DFT results

1. Ag2SnSSe2 (space group Cm, monoclinic), magnesium substituting for silver, 1 in 12: hybrid DFT (HSE06) (remark: doubtful: it includes the strain energy of another functional's geometry) ΔE_sub -1.3 eV
2. In4Ga2N5As (space group P1, triclinic), silicon substituting for gallium (4-fold site), 1 in 4: DFT (LDA) (remark: doubtful: it includes the strain energy of another functional's geometry) ΔE_sub -0.2 eV
3. Hf2Ge (space group I4/mcm), La substituting for Hf, 1 in 16: DFT (PBEsol) ΔE_sub 1.6 eV
4. blue gold (AuIn2), vanadium substituting for gold, 1 in 8: DFT (PBEsol) ΔE_sub 2.2 eV
5. L12 Fe3Pt, niobium substituting for platinum, 1 in 8: DFT (PBEsol) ΔE_sub 0.6 eV
6. double perovskite Ca2ScSbO6, bismuth substituting for antimony, 1 in 4: SevenNet-l3i5 (machine-learned potential) ΔE_sub 2.8 eV
7. MgAs2 (space group I4122), Sc substituting for Mg, 1 in 8: DFT (r2SCAN) ΔE_sub 0.0 eV
8. NiZn2O4 (space group Imma, orthorhombic), copper substituting for zinc (6-fold site), 1 in 8: hybrid DFT (HSE06) (remark: doubtful: the run may have ended in a false, metastable or unconverged electronic or spin state) ΔE_sub 2.2 eV